Task: estimate the DFT-r2SCAN result for LaAgSn2 [#63].
Answer: electronic density of states at the Fermi level N(EF) 0.40 per eV per atom

Q: What does DFT-r2SCAN give for Mg8Ir2Sn [#71]?
A: The mean Bader basin volume V_Bader of Mg is 6.8 Å3, the mean Bader basin volume V_Bader of Ir is 52.2 Å3 and the mean Bader basin volume V_Bader of Sn is 50.3 Å3.

Task: estimate the DFT-r2SCAN result for SrRh2O6 [#162].
Answer: C11 202 GPa, C12 110 GPa, C13 67.3 GPa, C33 106 GPa, C44 41.0 GPa and C15 14.1 GPa

Q: What does DFT-r2SCAN give for Sr2MnPt3Ge4 [#115]?
A: The magnitude of the Mn quadrupole coupling constant is 13.7 MHz and the highest nuclear quadrupole resonance frequency of manganese is 4.10 MHz.